Simulation summary

HSE06 (relaxed in HSE06) run on Cl interstitial in amorphous In-Ga-Zn-O (In:Ga:Zn = 5:1:3), at a site where it rests at charge -1 as a chloride ion, with Cl bonded to Zn at 2.49 Å, Zn at 2.72 Å, In at 2.74 Å, Fermi level at the conduction band minimum, against ½Cl2 (remark: a learned potential made the glass; not checked against measurements; one site in one model) finished: charged-state formation energy (q = -1) = -0.20 eV
r2SCAN run on low-density amorphous InGaZnO4 (5.53 g/cm³), Zn atom (bonded to 4 O; 3.95 Å from the defect) at an O vacancy (charge +2; the missing O was bonded to 1 Ga and 3 Zn; nearest metals Ga at 2.3 Å, Zn at 2.6 Å, Zn at 3.1 Å, Zn at 3.5 Å and Ga at 3.6 Å) (remark: not checked against measurements; a learned potential made the glass; without the cell's charged background, about 0.2 eV higher per unit of positive charge; with the core hole its sign may differ) finished: Zn 1s binding energy shift in the initial-state approximation, relative to the Zn mean in the pristine film = 0.43 eV, initial-state contribution to the Zn 1s binding energy shift, referenced to the same atom with no defect present = -0.01 eV
PBEsol on rescaled r2SCAN geometries run on Mo (molybdenum) (Im-3m, #229), freestanding 1.1 nm thick membrane with (100) surface orientation, made, 7-atomic-layer slab, ordered Cl adsorption on the top side at a coverage of 10.1 × 10¹⁴ atoms/cm² (remark: not checked against measurements; the adsorbed atoms are so close that they probably repel and overlap) finished: E_ads per Cl atom (vs. ½ Cl2, negative = exothermic, ZPE excluded) = -2.83 eV
r2SCAN ΔSCF on r2SCAN+rVV10 geometries run on (2×1)-reconstructed Si(100) surface with each dimer atom capped by one H, O atom (in O3Ru; bonded to Ru, and to 2 Si of the surface; one of 2 alike) of reacted RuO4 (split into O2Ru (on Si) and 2 × O (on Si)), surface coverage 0.85 nm⁻² (remark: not checked against measurements; other products may be lower) finished: ΔEB(O 1s) relative to Ru-bonded O in RuO4 gas = -3.04 eV, initial-state component of the O 1s binding energy shift with respect to O bound to Ru in gaseous RuO4 = -1.47 eV, O 1s BE shift due to final-state effects, referenced to O bound to Ru in RuO4 vapor = -1.57 eV
r2SCAN ΔSCF on r2SCAN+rVV10 geometries run on low-cristobalite SiO2 (101) facet terminated by single silanols at 4.9/nm², C atom (in a molecule with no bond to the surface; bonded to 3 H and Si; one of 6 alike) of intact adsorbed SiMe3(NHSiMe3), surface coverage 0.61 nm⁻² (remark: its lab check passed, but had no case like this) finished: C 1s binding energy (referenced to the vacuum level of the adsorbate-free surface, calibrated to one measured line) = 289.44 eV
HSE06 on r2SCAN+rVV10 geometries run on HfO2 in the antipolar orthorhombic phase, space group Pbca (No. 61), epitaxial constraint: polar phase (101), biaxial strain -1%, orientation chosen by lowest energy for this phase (remark: not checked against measurements) finished: computed energy gap = 6.1 eV
r2SCAN on HSE06 geometries run on alpha-Al2O3 (R-3c), Si on Al's site next to interstitial H, charge -1, spin 1/2, about C3 symmetry, nucleus: Al with 6 O at 1.84 to 1.98 Å, 3.2 Å from the atom with the most spin, mean of 3 alike (remark: the sign means little, as η is near 1) finished: ²⁷Al CQ = 1.90 MHz
HSE06 run on an O vacancy with added H near the interface of amorphous Al2O3 on amorphous SiO2, 0.6 Å into the amorphous Al2O3 from interface 1 (remark: one site in one model; a metastable level; the passivant doesn't stay bonded at the defect; includes a wider rearrangement of the stack; an unsure charge correction; its depth differs with its charge; this method missed its lab check) finished: thermodynamic transition level ε(+3/+2) relative to the valence band maximum of amorphous Al2O3 = 4.33 eV
r2SCAN+rVV10//rev-vdW-DF2 run on the reaction NiCl2* + Al* → AlCl* + NiCl* on Al/Ni-terminated NiAl(110) (remark: this method puts whole depositions too far uphill) finished: reaction energy relative to isolated adsorbed species, without coadsorbate interactions = -1.09 eV
ωB97X-D3(BJ) run on prereaction complex for the ligand exchange SnCl4(g) + SiH3N(CH3)2(g) → Sn(N(CH3)2)Cl3(g) + SiH3Cl(g), singlet state finished: entropy minus the summed entropies of the isolated reactants, all at 1 bar and 298 K = -182.9 J/(mol K), Hirshfeld group charge Q of the atoms originating from the first reactant = -0.19 e
DLPNO-CCSD(T)/CBS//B3LYP-D4 plus ωB97M-V/SMD solvation with no outer waters run on aqueous-phase ligand exchange [Zn(H2O)6]²⁺ + S2O3²⁻ → [Zn(S2O3)(H2O)5] + H2O, ligand, in any protonation state: thiosulfate (remark: the same calculation in ωB97M-V/SMD missed its lab check; the method's mean absolute error on like measurements is 9.5 log units) finished: common logarithm of the equilibrium binding constant at 25 °C = 11.1
transition-state theory on rev-vdW-DF2//r2SCAN+rVV10 run on clean (111) facet of Cu, reaction CHO2* → H* + CO2 at a full inhibitor layer of HCOOH (bound by HCOOH → CHO2* + ½ H2; 6.7 per nm²), 1.48 nm² supercell (remark: r2SCAN+rVV10 missed its lab check on layers' densities and losses; other bonds change too) finished: kB T² d ln k_des/dT for the gaseous product at 250 °C = 0.27 eV, log10 of the desorption rate constant of the gaseous product in s⁻¹ at 250 °C = 12.3
RPBE//rev-vdW-DF2 run on reaction Ru(C2H5)Cp(CO)* → Ru(C2H5)(CO)* + (Cp)* on Ru(10-11) (remark: this method puts whole depositions too far uphill; a bond is so stretched that an adsorbate may be little more than its pieces) finished: reaction energy relative to isolated adsorbed species, without coadsorbate interactions = -0.26 eV
r2SCAN+rVV10 run on vacuum-separated ZrO2 (111) slab containing 10 cation planes and constructed from the non-centrosymmetric orthorhombic structure (space group Pca2_1), polar axis ∥ c, H2O adsorbed on both sides (4 per side per 46 Å² cell), the positive side losing 1 H⁺ per cell to the negative side (remark: not checked against measurements) finished: mean bond length of oxygen with 3 cation neighbours on the negatively polarised face = 2.13 angstrom, average Bader charge of O bonded to 3 cations at the negative polar face = -1.32 e, mean bond length of oxygen with 4 cation neighbours on the negatively polarised face = 2.18 angstrom, average Bader charge of O bonded to 4 cations at the negative polar face = -1.34 e, average bond length of OH coordinated to 1 cation on the negatively polarized surface = 2.18 angstrom, average QTAIM charge of OH with 1 cation neighbor at the surface with negative polarization charge = -0.69 e
rev-vdW-DF2 on r2SCAN+rVV10 geometries run on lone Pd atom on a substrate-free pristine 1T-PtS2 single layer (remark: not checked against measurements) finished: cross-layer diffusion barrier starting at the landing site = 3.40 eV
a mean-field microkinetic model on r2SCAN+rVV10//rev-vdW-DF2 (worse than guessing on published processes) run on thermal ALD of IrSi on Si-terminated IrSi(011) (axes b < a < c) from Ir(C2H4)2Cp, then SiH4, then H2, doses: 10 Pa for 2 s then 100 Pa for 10 s then 100 Pa for 10 s, with 5 s purges (remark: this model missed its lab check; growth from the precursor alone may be false; the model has no sink for the precursor's carbon, so any that stays limits growth; no growth of IrSi, with solid SiC favoured; that may be false, as this functional puts deposition too far uphill) finished: net growth per cycle (GPC) of Ir at 200 °C = 0.00 atoms/nm², net growth per cycle (GPC) of Si at 200 °C = 0.00 atoms/nm², net growth per cycle (GPC) of Ir at 300 °C = 0.00 atoms/nm², net growth per cycle (GPC) of Si at 300 °C = 0.00 atoms/nm²